Calculated properties

With DFT-r2SCAN, we obtain for ordered Cd0.5Hg0.5S0.5Se0.5 (Pmm2) a bulk elastic modulus of 55 GPa.

With DFT-PBE, we obtain for a sheet of CoBr2 (-1.5% biaxial strain in its plane) a largest atomic spin magnetic moment of 2.436 Bohr magnetons.

With DFT-PBE, we obtain for CdSnO3 (C2/m) (-1% biaxial strain in the (001) plane) an elastic strain energy of 1.471 meV atom⁻¹ and an average in-plane normal stress (+ tensile, − compressive) of -1.443 GPa.

With DFT-r2SCAN, we obtain for Hf2SiN4 (Fd-3m) (on the lattice of Ge2SiN4) a Poisson's ratio ν_H in the Hill approximation of 0.362, a longitudinal wave speed c_L in a polycrystal of 8.320 km s⁻¹, an isotropic aggregate V_S of 3.868 km s⁻¹ and an elastic Debye temperature θ_D of 615.4 K.

With RPBE, we obtain for magnesium gallium arsenide (Mg3GaAs) (Pm-3m) a Poisson's ratio ν_H in the Hill approximation of 0.331, a longitudinal wave speed c_L in a polycrystal of 4.238 km s⁻¹, an isotropic aggregate V_S of 2.129 km s⁻¹ and an elastic Debye temperature θ_D of 239.4 K.

With DFT-PBEsol, we obtain for CoCuPt intermetallic (P6_3/mmc) a total magnetic moment per atom of 0.71 μB/atom.

Calculations on CaCuOTe (Pmmm) with MACE-MPA-0 (machine-learned potential) yield an E_form of -0.79 eV per atom.

Calculations on La2TaSbO8 (Cm) with DFT-PBEsol (remark: doubtful) yield a direction-averaged hole mass m_h (harmonic mean) of 2.549 m₀.

Calculations on Hf3Ge3N8 (Imm2) with HSEsol yield a computed band gap E_g of 1.91 eV.

Calculations on NbTa2C3 (P-3m1) with WC+SOC yield a near-Fermi-level density of states (DOS, window half-width ≈ 0.4 eV) of 0.338 states/eV per atom.

With PBE+D3, we obtain for Ga3AsSb2 (P3m1) (+2% isotropic strain within the (0001) plane) a volume per atom of 28.5 A^3/atom.

Calculations on PdAuSn2 intermetallic (P-3m1) (+1% strain applied along the [0001] axis) with DFT (LDA) yield a computed band gap E_g of 0.00 eV.